Computed values

N_O in amorphous Ga-Zn oxide (Ga:Zn = 1:1), at an O position whose bonds measured 1.83 and 1.84 Å to Ga and 1.98 Å to Zn before the defect was introduced by HSE06 (relaxed in HSE06) (remark: a learned potential made the glass; not checked against measurements, and a related check on crystals missed; one site in one model) => reaction energy E_r for occupying the vacant O site from ½N₂ (charge state going from 0 to -1, electron chemical potential at the CBM, negative if downhill) -1.08 eV, reaction energy E_r for occupying the vacant O site from ½N₂ (charge state going from +2 to -1, electron chemical potential at the CBM, negative if downhill) -3.09 eV
Cl_O in low-density a-InGaZnO₄ (5.53 g/cm³), host O site with Ga/Zn/In/In neighbours originally at 1.86/1.94/2.32/2.40 Å by HISS (remark: a learned potential made the glass; not checked against measurements; one site in one model; a lower form of another sort isn't counted) => reaction energy E_r for occupying the vacant O site from ½Cl₂ (charge state going from 0 to +1, electron chemical potential at the CBM, negative if downhill) -1.52 eV, reaction energy E_r for occupying the vacant O site from ½Cl₂ (charge state going from +2 to +1, electron chemical potential at the CBM, negative if downhill) -2.19 eV
F_O in a-Ga₂O₃, on a threefold-coordinated O site with Ga neighbors at 1.85, 1.85 and 1.96 Å in the pristine host by DFT (r2SCAN) (remark: a learned potential made the glass; not checked against measurements; one site in one model) => reaction energy E_r for occupying the vacant O site from ½F₂ (charge state going from 0 to +1, electron chemical potential at the CBM, negative if downhill) -4.46 eV, reaction energy E_r for occupying the vacant O site from ½F₂ (charge state going from +2 to +1, electron chemical potential at the CBM, negative if downhill) -5.24 eV
fluorine substituting for oxygen in amorphous indium gallium zinc oxide (In:Ga:Zn = 4:1:1), O site originally coordinated by Zn (2.02 Å) and three In (2.16, 2.16 and 2.39 Å) by DD-PBE0 (remark: a learned potential made the glass; not checked against measurements; one site in one model) => reaction energy E_r for occupying the vacant O site from ½F₂ (charge state going from 0 to +1, electron chemical potential at the CBM, negative if downhill) -4.52 eV, reaction energy E_r for occupying the vacant O site from ½F₂ (charge state going from +2 to +1, electron chemical potential at the CBM, negative if downhill) -4.67 eV
Cl_O in amorphous In-Ga oxide (In:Ga = 2:1), at an O position whose bonds measured 1.86 and 1.94 Å to Ga and 2.26 Å to In before the defect was introduced by DD-PBE0 (remark: a learned potential made the glass; not checked against measurements; one site in one model) => reaction energy E_r for occupying the vacant O site from ½Cl₂ (charge state going from 0 to +1, electron chemical potential at the CBM, negative if downhill) -2.33 eV, reaction energy E_r for occupying the vacant O site from ½Cl₂ (charge state going from +2 to +1, electron chemical potential at the CBM, negative if downhill) -1.35 eV
N on O's site in amorphous In-Ga oxide (In:Ga = 1:5), at an O site originally bonded to Ga at 1.85 Å, Ga at 1.90 Å, Ga at 1.91 Å by HISS (remark: a learned potential made the glass; not checked against measurements, and a related check on crystals missed; one site in one model) => reaction energy E_r for occupying the vacant O site from ½N₂ (charge state going from 0 to -1, electron chemical potential at the CBM, negative if downhill) -2.61 eV, reaction energy E_r for occupying the vacant O site from ½N₂ (charge state going from +2 to -1, electron chemical potential at the CBM, negative if downhill) -3.96 eV
fluorine substituting for oxygen in amorphous indium gallium zinc oxide (In:Ga:Zn = 1:3:2), on a threefold-coordinated O site with Ga neighbors at 1.85, 1.87 and 1.89 Å in the pristine host by HISS (remark: a learned potential made the glass; not checked against measurements; one site in one model) => reaction energy E_r for occupying the vacant O site from ½F₂ (charge state going from 0 to +1, electron chemical potential at the CBM, negative if downhill) -3.20 eV, reaction energy E_r for occupying the vacant O site from ½F₂ (charge state going from +2 to +1, electron chemical potential at the CBM, negative if downhill) -3.47 eV
N on O's site in amorphous In2O3, at an O site originally bonded to In at 2.09 Å, In at 2.14 Å, In at 2.21 Å, In at 2.27 Å by HSE06 (relaxed in HSE06) (remark: a learned potential made the glass; not checked against measurements, and a related check on crystals missed; one site in one model) => reaction energy E_r for occupying the vacant O site from ½N₂ (charge state going from 0 to -1, electron chemical potential at the CBM, negative if downhill) 1.21 eV, reaction energy E_r for occupying the vacant O site from ½N₂ (charge state going from +2 to -1, electron chemical potential at the CBM, negative if downhill) 1.74 eV
fluorine substituting for oxygen in amorphous indium gallium zinc oxide (In:Ga:Zn = 10:1:1), at an O position whose bonds measured 1.86 and 1.87 Å to Ga and 1.97 Å to Zn before the defect was introduced by hybrid DFT (HSE06) (remark: a learned potential made the glass; not checked against measurements; one site in one model) => reaction energy E_r for occupying the vacant O site from ½F₂ (charge state going from 0 to +1, electron chemical potential at the CBM, negative if downhill) -5.35 eV, reaction energy E_r for occupying the vacant O site from ½F₂ (charge state going from +2 to +1, electron chemical potential at the CBM, negative if downhill) -3.45 eV
F on O's site in amorphous In-Ga-Zn oxide (In:Ga:Zn = 5:1:3), at an O site originally bonded to Ga at 1.79 Å, Zn at 1.88 Å, In at 2.10 Å by hybrid DFT (HSE06) (remark: a learned potential made the glass; not checked against measurements; one site in one model) => reaction energy E_r for occupying the vacant O site from ½F₂ (charge state going from 0 to +1, electron chemical potential at the CBM, negative if downhill) -4.53 eV, reaction energy E_r for occupying the vacant O site from ½F₂ (charge state going from +2 to +1, electron chemical potential at the CBM, negative if downhill) -3.83 eV
fluorine substituting for oxygen in amorphous indium gallium zinc oxide (In:Ga:Zn = 4:2:3), on a threefold-coordinated O site with In neighbors at 2.07, 2.10 and 2.17 Å in the pristine host by DD-PBE0 (remark: a learned potential made the glass; not checked against measurements; one site in one model) => reaction energy E_r for occupying the vacant O site from ½F₂ (charge state going from 0 to +1, electron chemical potential at the CBM, negative if downhill) -3.94 eV, reaction energy E_r for occupying the vacant O site from ½F₂ (charge state going from +2 to +1, electron chemical potential at the CBM, negative if downhill) -4.48 eV
nitrogen substituting for oxygen in amorphous indium gallium zinc oxide (In:Ga:Zn = 2:1:1), on a threefold-coordinated O site with In neighbors at 2.02, 2.06 and 2.12 Å in the pristine host by HISS (remark: a learned potential made the glass; not checked against measurements, and a related check on crystals missed; one site in one model) => reaction energy E_r for occupying the vacant O site from ½N₂ (charge state going from 0 to -1, electron chemical potential at the CBM, negative if downhill) 1.07 eV, reaction energy E_r for occupying the vacant O site from ½N₂ (charge state going from +2 to -1, electron chemical potential at the CBM, negative if downhill) 0.01 eV
N on O's site in amorphous In-Ga-Zn oxide (In:Ga:Zn = 1:4:1), at an O site originally bonded to Ga at 1.81 Å, Ga at 1.93 Å, Ga at 1.94 Å by DFT (r2SCAN) (remark: a learned potential made the glass; not checked against measurements, and a related check on crystals missed; one site in one model; includes a lasting rearrangement of the glass) => reaction energy E_r for occupying the vacant O site from ½N₂ (charge state going from 0 to -1, electron chemical potential at the CBM, negative if downhill) -0.91 eV, reaction energy E_r for occupying the vacant O site from ½N₂ (charge state going from +2 to -1, electron chemical potential at the CBM, negative if downhill) -1.44 eV
N on O's site in amorphous In-Ga-Zn oxide (In:Ga:Zn = 3:2:1), at an O site originally bonded to Ga at 1.91 Å, In at 2.17 Å, In at 2.21 Å, Zn at 2.24 Å by HISS (remark: a learned potential made the glass; not checked against measurements, and a related check on crystals missed; one site in one model) => reaction energy E_r for occupying the vacant O site from ½N₂ (charge state going from 0 to -1, electron chemical potential at the CBM, negative if downhill) -0.83 eV, reaction energy E_r for occupying the vacant O site from ½N₂ (charge state going from +2 to -1, electron chemical potential at the CBM, negative if downhill) -0.72 eV
N on O's site in amorphous In-Ga-Zn oxide (In:Ga:Zn = 3:1:1), at an O site originally bonded to In at 2.03 Å, In at 2.06 Å, In at 2.09 Å by hybrid DFT (HSE06) (remark: a learned potential made the glass; not checked against measurements, and a related check on crystals missed; one site in one model) => reaction energy E_r for occupying the vacant O site from ½N₂ (charge state going from 0 to -1, electron chemical potential at the CBM, negative if downhill) 1.55 eV, reaction energy E_r for occupying the vacant O site from ½N₂ (charge state going from +2 to -1, electron chemical potential at the CBM, negative if downhill) 1.77 eV
fluorine substituting for oxygen in amorphous indium gallium zinc oxide (In:Ga:Zn = 1:3:6), 4-fold O site, pre-defect distances 1.87/1.95 Å to Ga and 1.99/2.33 Å to Zn by DFT (r2SCAN) (remark: a learned potential made the glass; not checked against measurements; one site in one model) => reaction energy E_r for occupying the vacant O site from ½F₂ (charge state going from 0 to +1, electron chemical potential at the CBM, negative if downhill) -4.70 eV, reaction energy E_r for occupying the vacant O site from ½F₂ (charge state going from +2 to +1, electron chemical potential at the CBM, negative if downhill) -4.20 eV